Mg-doped 180° (100) domain wall (Mg on the Hf site) in the polar orthorhombic Pca2_1 phase of HfO2, with the tetragonal pattern kept and the polar layers in register, charge -2, defect at (0, 0, 0) of the non-polar parent's cell, one defect per 51 Å² of wall, wall moving with oxygen staying in its cation tetrahedron / HSE06 on r2SCAN+rVV10 geometries (remark: not checked against measurements; the fixed cell favours places midway through a step; depends on the cell's width; uncorrected for its images' field, which can attract the wall) / barrier for the wall to step through the defect (easier direction) 0.289 eV / barrier for the wall to step through the defect (harder direction) 0.295 eV / highest overall climb for the wall to pass the defect (easier direction) 0.352 eV / highest overall climb for the wall to pass the defect (harder direction) 0.359 eV
amorphous InGaZnO4, O atom (bonded to 1 In, 1 Ga and 2 Zn; 2.68 Å from the defect) at an O vacancy with one H 2.1 Å away (charge -1; as H on metal; the missing O was bonded to 1 Ga and 2 Zn; the metals nearest to the vacant site are Zn at 1.4 Å, Ga at 1.6 Å, Zn at 2.8 Å, Zn at 3.4 Å and Zn at 3.6 Å) / LAK on r2SCAN geometries (remark: such values missed their lab check; a learned potential made the glass; metals trap two of the electrons, and in HSE06 such forms are almost never as stable as charge +1) / quadrupole coupling C_Q of ¹⁷O 4.04 MHz
cyclo[CH2CH2CH2CH2CHCH] adsorbed on Si/Ti-terminated Ti5Si3(0001) / rev-vdW-DF2 (remark: this method missed its lab check on binding energies; the program warned about an electronic state) / harmonic free energy of adsorption at 10 Pa (200 °C) -0.53 eV / harmonic free energy of adsorption at 10 Pa (300 °C) -0.25 eV / harmonic free energy of adsorption at 10 Pa (400 °C) 0.04 eV
near-interface As vacancy in Al2O3/In0.5Ga0.5As(110), 3.1 Å into the In0.5Ga0.5As from interface 1, the upper (110) face of In0.5Ga0.5As against Al2O3, at a site bonded to 2 Ga + 2 In / HISS (remark: one site in one model; includes a wider rearrangement of the stack; not converged with the cell's size; the same calculation in HSE06 missed its lab check) / transition level above valence band of In0.5Ga0.5As (+1/0) 0.66 eV / transition level above valence band of In0.5Ga0.5As (0/-1) 0.71 eV
gaseous MoCpMe2, name: (cyclopentadienyl)dimethylmolybdenum / CCSD(T)//ωB97X-D3(BJ) (remark: not checked against measurements; a ground state's spin is unsure) / vertical ionization energy 6.98 eV / adiabatic ionization energy 6.24 eV / vertical electron affinity 0.80 eV / anion vertical detachment energy 0.93 eV
SiO2/Si3N4 interface, Si atom (bonded to 4 N at 1.70 to 1.75 Å; 2.8 Å from the defect's centre; 6.2 Å into the amorphous Si3N4 from the other interface) at interstitial Si (charge +2; 6.8 Å into the amorphous Si3N4 from the interface) in a stack / PBEsol ΔSCF on HSE06 geometries (remark: atoms' shifts narrowly missed their lab check; one small model of the interface; includes a wider rearrangement of the stack; a bond of the stack has broken; the frozen core made Si's shifts 12% too large in test molecules; not converged with the cell's size) / core-level Si 2p binding-energy shift (relative to the mean line inside the amorphous Si3N4 without the defect) 0.30 eV / initial-state part of the Si 2p shift (relative to the mean line inside the amorphous Si3N4 without the defect) 0.29 eV
a-InGaO (In:Ga = 1:5), Ga atom (bonded to 4 O; 3.35 Å from the defect) at an O vacancy (charge +2; the missing O was bonded to 3 Ga; nearest metals Ga at 1.9 Å, Ga at 2.2 Å, Ga at 2.8 Å, Ga at 3.0 Å and Ga at 3.3 Å) / LAK on r2SCAN geometries (remark: such values missed their lab check; a learned potential made the glass; includes a lasting rearrangement of the glass) / quadrupole coupling C_Q of ⁷¹Ga -25.2 MHz
MeOH adsorbed on hydroxylated α-Al2O3(1-102), with 4.1 terminal OH and 4.1 bridging OH per nm², coverage 0.82 per nm², intact / r2SCAN+rVV10 (remark: not checked against measurements) / adsorption energy (negative if bound) -1.86 eV
a-GaZnO (Ga:Zn = 5:1), O atom (bonded to 3 Ga; to 2 Ga and 1 Zn without the defect; 2.50 Å from the defect) at interstitial H (charge -1; as H on metal; nearest metals Zn at 1.7 Å, Ga at 1.7 Å, Ga at 2.6 Å, Ga at 2.6 Å and Ga at 3.3 Å) / DFT (r2SCAN) (remark: such values missed their lab check; a learned potential made the glass; usually not the lowest form at this charge; the sign means little, as η is near 1) / quadrupole coupling C_Q of ¹⁷O -3.57 MHz / field-gradient asymmetry η 0.94
AlN (P63mc) at a doping level of 1.3×10²¹ cm⁻³ (2.78% substitution of Al by Tl), periodically repeated neutral dopants, lattice constants fixed at the undoped r2SCAN values, no SOC / TASK on r2SCAN geometries (remark: not checked against measurements) / number of free carriers per dopant in the host's bands 0.00
wurtzite GaN co-doped with Zn (8.33% of cation sites) and Ti (8.33% of cation sites), (0001) film at 0% biaxial strain, one quasi-random Ga40Zn4Ti4N48 cell, lowest unconstrained path found for polarization reversal in 48 formula units / r2SCAN+rVV10 (remark: not checked against measurements) / switching barrier 105.8 meV per formula unit
elementary step Mo(N(CH3)2)4(ads) → Mo(N(CH3)2)3(ads) + N(CH3)2(ads) on an Mo(321) surface precovered by 7.2 C per nm², 1.67 nm² cell / harmonic transition-state theory on r2SCAN+rVV10//rev-vdW-DF2 (remark: the same calculation in rev-vdW-DF2 missed its lab check on clean surfaces' barriers; the surface itself rearranges) / log10 of the backward rate constant in s⁻¹ (300 °C, per site at unit coverages) -12.4 / log10 of the reaction probability per collision from the gas (300 °C, if the layer doesn't block it) 0.0
the aqueous cleavage of the Ge-N bond of GeF3-NH2 (a cluster model of the oxidised surface of a nitride of Ge) by HF, 3 further explicit waters, etchant at 1 mol/L, associative path / PBE0-D3(BJ)/SMD//B3LYP-D4 (remark: this method missed its lab check) / Gibbs energy barrier at 25 °C (largest rise from the reactants or any minimum reached first) 90.4 kJ/mol / log10 of the Eyring rate per bond in s⁻¹ (25 °C, 1 mol/L of etchant) -3.0
amorphous In-Ga-Zn oxide (In:Ga:Zn = 5:1:6), O atom (bonded to 4 Zn; 3.91 Å from the defect) at interstitial H (charge -1; as H on metal; nearest metals Zn at 1.7 Å, In at 1.9 Å, Zn at 2.2 Å, Zn at 3.3 Å and In at 3.5 Å) / DFT (r2SCAN) (remark: not checked against measurements; a learned potential made the glass; usually not the lowest form at this charge; without the cell's charged background, about 0.2 eV higher per unit of positive charge; with the core hole its sign may differ) / initial-state O 1s binding-energy shift (relative to its element's mean in the defect-free film) 0.15 eV / initial-state O 1s binding-energy shift (relative to the same atom without the defect) 0.06 eV
SiHCl2CH3 + Al(CH3)3 → SiHCl(CH3)2 + Al(CH3)2Cl (gas-phase ligand exchange) / r2SCAN-D4//ωB97X-D3(BJ) (remark: not checked against measurements) / reaction enthalpy at 298 K -80.9 kJ/mol
amorphous In-Ga-Zn oxide (In:Ga:Zn = 1:1:2), In atom (bonded to 5 O; 3.92 Å from the defect) at interstitial H (charge -1; as a hydroxyl; nearest metals Zn at 2.5 Å, Zn at 2.6 Å, Ga at 2.7 Å, In at 2.9 Å and Zn at 3.0 Å) / LAK on r2SCAN geometries (remark: such values missed their lab check, which had only other elements; a learned potential made the glass; metals trap two of the electrons, and in HSE06 such forms are almost never as stable as charge +1; includes a lasting rearrangement of the glass; the sign means little, as η is near 1) / quadrupole coupling C_Q of ¹¹⁵In -289 MHz
cubic niobium (#229), Sc on Nb's site at the 1/2⟨111⟩ edge dislocation, Burgers vector 1/2⟨111⟩, line along ⟨112⟩, glide plane (110), one defect per 8.0 Å of line / r2SCAN on PBEsol geometries (remark: this method missed its lab check in other metals) / binding energy to the dislocation (positive if they attract) 0.63 eV
loss of SiI3 from cyclo[C(CH2CH3)(SiI3)CHCHCHCH](a) to give EtCp(a) + SiI3(a) on CoSi2 (Co/Si-terminated (110) surface) / RPBE//rev-vdW-DF2 (remark: not checked against measurements) / reaction energy (each species adsorbed separately) -1.01 eV
wurtzite GaN co-doped with Sr (4.17% of cation sites) and Si (4.17% of cation sites), stress-free, one quasi-random Ga44Sr2Si2N48 cell, uniform polarization reversal through the layered hexagonal structure / DFT (r2SCAN) (remark: not checked against measurements) / switching barrier 495.4 meV per formula unit / energy of the reversed state relative to the start, with the dopants left in place 2.4 meV per formula unit / spontaneous polarization (half the charge switched along c) 131.9 μC/cm²
ferroelectric orthorhombic hafnium oxide, Si substituting for Hf complexed with Mg substituting for Hf (Si_Hf–Mg_Hf), charge -3, spin 1/2, about C1 symmetry, nucleus: O with 3 Hf at 2.04 to 2.14 Å, 2.82 Å from the atom with the most spin / PBEsol on HSE06 geometries (remark: the electron may be partly the host's own) / isotropic ¹⁷O hyperfine coupling a -21.3 MHz / axial ¹⁷O hyperfine coupling b (A∥ = a + 2b) -2.96 MHz / quadrupole coupling eQVzz/h of ¹⁷O 1.43 MHz / net spin on the atom (in its Voronoi cell) 0.039 electrons
monoclinic (P21/c) ZrO2 with Mg on 6.25% of the cation sites and Ta on 12.5% of the cation sites, stress-free, one quasi-random Zr26Ta4Mg2O64 cell / hybrid DFT (HSE06) (remark: not checked against measurements) / calculated band gap (counting any defect levels) 5.06 eV
gaseous MnO, name: manganese monoxide / binary-encounter-Bethe (BEB) theory on G0W0 levels//ωB97X-D3(BJ) (remark: not checked against measurements) / electron-impact ionization rate coefficient (Maxwellian electrons, kT = 2 eV) 3.1e-16 m³/s / electron-impact ionization rate coefficient (Maxwellian electrons, kT = 3 eV) 2e-15 m³/s / electron-impact ionization rate coefficient (Maxwellian electrons, kT = 5 eV) 1.1e-14 m³/s / electron-impact ionization rate coefficient (Maxwellian electrons, kT = 10 eV) 4.7e-14 m³/s
cubic niobium carbide (#225), O trapped at a vacancy of C, O next to 6 Nb, including the vacancy's formation, O taken from O2 gas, removed C referred to the pure element / PBEsol on rescaled r2SCAN geometries (remark: not checked against measurements; the defect's cell may have distorted, which slightly raises its energy) / solution energy (without zero-point energy) -2.77 eV / solution energy (with zero-point energy from r2SCAN) -2.77 eV
hexagonal molybdenum phosphide (#187), free-standing 1.12 nm thick (10-10) film, 8 atomic layers, unlike faces with the top one P-terminated, with 9.7 O atoms/nm² adsorbed in an ordered layer on the top face, 300 K, current along [0001] / PBEsol on rescaled r2SCAN geometries (remark: not checked against measurements) / ballistic conductance per width (Fermi level shifted by -0.2 eV) 7.75 G₀/nm / ballistic conductance per width (Fermi level shifted by -0.1 eV) 7.52 G₀/nm / ballistic conductance per width (Fermi level shifted by +0.1 eV) 7.28 G₀/nm / ballistic conductance per width (Fermi level shifted by +0.2 eV) 6.88 G₀/nm
Pt_Si–H complex near the Si(001)/SiO2 interface, 3.6 Å into the Si from interface 1 / hybrid DFT (HSE06) (remark: one site in one model; not checked against measurements) / binding energy (positive if bound) relative to a free H atom (Fermi level at the CBM of Si) 2.53 eV
β-Si3N4(0001) with NH2 and NH coverages of 6.0 and 6.0 nm⁻², band of the antisymmetric N-H stretch of weakly hydrogen-bonded NH2 bonded to Si (one mode per cell) at the reacting site after the step N-H* + RuCp2 → N-Ru(C5H5)* + CpH, 1.5 nm² cell / rev-vdW-DF2 (remark: such values missed their lab check in r2SCAN+rVV10; the product may have lower forms) / harmonic wavenumber 3490 cm-1
clean InAs(001) beta2(2x4), reaction GaCl3(g) → GaCl2* + Cl* (dissociative adsorption; GaCl2 goes to the As atom and Cl to the In atom) at a threefold atom at the trench's edge and the dimer atom that it bears (bare In and bare As), 2.96 nm² cell / HSE06-D3(BJ)//r2SCAN+rVV10 (remark: r2SCAN+rVV10 missed its lab check on barriers; a lower path may exist) / activation barrier (from the adsorbed state) 0.67 eV / transition-state energy (relative to the separated reactants) -1.26 eV / reverse barrier 0.05 eV
Au (Fm-3m), Al on Au's site at the coherent twin boundary on (111) / r2SCAN (VASP) / relaxation volume (far from the fault) -2.8 Å³
CH3CCHCCH3(a) → CH3CCHCCH2(a) + H(a) on the Al-terminated (100) face of NiAl / r2SCAN+rVV10//rev-vdW-DF2 (remark: not checked against measurements) / reaction energy (each species adsorbed separately) 0.18 eV
a-InZnO (In:Zn = 1:1), O atom (bonded to 2 In and 3 Zn; to 2 In and 2 Zn without the defect; 3.10 Å from the defect) at interstitial H (charge +1; as a hydroxyl; nearest metals In at 2.6 Å, In at 2.7 Å, In at 2.8 Å, Zn at 3.0 Å and In at 3.1 Å) / DFT (r2SCAN) (remark: such values missed their lab check; a learned potential made the glass) / quadrupole coupling C_Q of ¹⁷O 0.86 MHz / field-gradient asymmetry η 0.51
WOCl4 + Ga(CH3)3 → WO(CH3)Cl3 + Ga(CH3)2Cl (gas-phase ligand exchange) / r2SCAN-D4 on a saddle from the learned potential OrbMol-v2 (remark: not checked against measurements; DFT didn't confirm this saddle) / transition-state electronic energy relative to the separated reactants (singlet path, step 1 of 2) -18.3 kJ/mol
Ga vacancy near the interface of SiO2 on the polar faces of Al0.25Ga0.75N, 1.2 Å into the Al0.25Ga0.75N from interface 2, the N face, (000-1), of Al0.25Ga0.75N against SiO2, at a site bonded to 4 N, Fermi level at the VBM of Al0.25Ga0.75N, against α-Ga / hybrid DFT (HSE06) (remark: one site in one model; the defect moves or rebonds away from this site; not converged with the cell's size; an unsure charge correction; a hybrid's energy for a metal is a doubtful reference; not checked against measurements) / formation energy (charge -3) 12.17 eV